[DFT (r2SCAN)] O solute atom at the Σ3 (112) symmetric tilt grain boundary about [1-10] in fcc Cu, solute in its most stable interstitial site, area per solute 0.63 nm² (remark: this method missed its lab check): energy change on moving the solute from an interstitial site in bulk Cu to the segregation site = -0.76 eV
[DFT (r2SCAN)] O at the Cu(111)/Ti(0001) coincidence interface, solute coverage 1 atom per 0.66 nm², 4:3 coincidence cell, 30° rotation, Ti strained -0.6% and -0.6% (remark: not checked against measurements; an idealized interface, with no sites tried inside the Ti): E_seg,min (from a bulk Cu interstitial site, negative if bound) = -4.62 eV
[RPBE] N at the coincidence interface of Cu(111) with N-terminated WC-type TaN(0001), one solute atom per 0.66 nm², matched at 4:3 surface cells, rotated by 30°, TaN strained by -0.6% and -0.6% (remark: not checked against measurements; an idealized interface, with no sites tried inside the TaN): E_seg,min (from a bulk Cu interstitial site, negative if bound) = -0.11 eV
[DFT (r2SCAN)] O at the Cu(111)/C-terminated 3C-SiC(-1-1-1) coincidence interface, most stable interstitial site, one solute atom per 0.72 nm², matched at 13:9 surface cells, rotated by 13.9°, SiC strained by -1.4% and -1.4% (remark: not checked against measurements; an idealized interface, with no sites tried inside the SiC): energy change on moving the solute from an interstitial site in bulk Cu to the segregation site = -0.51 eV
[DFT (r2SCAN)] oxygen at the coincidence-lattice interface of copper (111) with the titanium-terminated (111) face of TiN, areal solute density 1/0.66 nm⁻², commensurate 4:3 surface cells, θ = 30°, ε(TiN) = -2.4%, -2.4% (remark: not checked against measurements; an idealized interface, with no sites tried inside the TiN): E_seg,min (from a bulk Cu interstitial site, negative if bound) = -3.06 eV
[r2SCAN+rVV10] interfacial O in a coherent heterostructure of Cu(111) and two h-BN layers, substitution at the most open Cu site, coverage one solute per 0.66 nm², 1 and 1 surface cells matched, relative rotation 0°, BN strained 0.7% and 0.7% (remark: not checked against measurements; an idealized interface, with no sites tried inside the BN): energy change on moving the solute from an interstitial site in bulk Cu to the segregation site = -0.83 eV
[DFT (r2SCAN)] oxygen at the coincidence-lattice interface of copper (111) with the (0001) face of β-phase Si3N4, areal solute density 1/0.50 nm⁻², commensurate 9:1 surface cells, θ = 0°, ε(Si3N4) = -0.3%, -0.3% (remark: not checked against measurements; an idealized interface, with no sites tried inside the Si3N4): E_seg,min (from a bulk Cu interstitial site, negative if bound) = -2.95 eV
[DFT (r2SCAN)] H at the Cu(111)/Ru(0001) coincidence interface, lowest-energy interstitial configuration, solute areal density 1/(0.72 nm²), 13-to-12 surface-cell match at 16.1° rotation, Ru strained -2.7% and -2.7% to fit (remark: not checked against measurements; an idealized interface, with no sites tried inside the Ru): energy change on moving the solute from an interstitial site in bulk Cu to the segregation site = -0.34 eV
[DFT (r2SCAN)] N at the Cu(111)/α-quartz SiO2(0001) coincidence interface with O-terminated SiO2, most compressed Cu site substituted (one solute per 0.66 nm²), 4:1 commensurate cells, misorientation 0°, SiO2 strains 2.8% and 2.8% (remark: not checked against measurements; an idealized interface, with no sites tried inside the SiO2; the solute relaxes over 1 Å off that site): energy change on moving the solute from an interstitial site in bulk Cu to the segregation site = 0.14 eV
[DFT (r2SCAN)] O at the Cu(111)/Al-terminated wurtzite AlN(0001) coincidence interface, substitutional solute on the Cu sublattice at 0.5 Å from the interfacial plane, 0.72 nm² per solute, 13:9 supercell matching, rotation 13.9°, in-plane strain in AlN of -2.2% and -2.2% (remark: not checked against measurements; an idealized interface, with no sites tried inside the AlN): energy change on moving the solute from an interstitial site in bulk Cu to the segregation site = -2.01 eV